First-principles data

* SiGe (space group P6̄m2): HSE calculated band gap E_g 0.69 eV; vs lab value: Si0.5Ge0.5 (alloy, amorphous): optical gap 1.45 eV (film, hydrogenated a-Si,Ge:H, about 50 at.% Ge, glow discharge, Tauc plot)
* LiZrPt₂ (space group Fm3̄m), at 4 GPa: GGA-PBEsol volume 15.6 Å³/atom
* Pd3Pt3GeSi2 (space group P-6), on the lattice of Pd3Ni3GeSi2: GGA-PBE nearest-neighbor distance averaged over all atoms 2.384 Å, ⟨d⟩ from the Pt site to its 4 NNs 2.364 Å
* Tb₂BiO₂ (space group I4/mmm): GGA-PBE calculated band gap E_g 0.00 eV